{"formula": "Nb4N5", "sg": "I4/m", "xc": "r2SCAN meta-GGA", "density of states within about 0.4 eV of the Fermi level [states/eV per atom]": 0.221}